Simulation summary

crystal, space group, system, functional, remark, min. Si-Si distance at max. stress (neighbors defined at zero strain) [Å], length of the longest original Si–Si bond at the stress maximum [Å], shortest interatomic distance d(Ti–Si) at the highest stress for pairs that were neighbours before straining [Å], max. Ti-Si interatomic distance at max. stress (zero-strain neighbor list) [Å]
titanium disilicide (TiSi2), "Cmcm, orthorhombic", "C49 phase (a < c < b setting), uniaxial tensile stress along [001], all other stress components relaxed", r2SCAN, past the first instability in r2SCAN, 2.57, 2.71, 2.63, 2.85